Computed values

Formula	Space group	Method	Cell volume per atom [Å³ per atom]
TiNbMoCo	F-43m	AM05	15
CaLaAsS	R3m	DFT (PBEsol)	26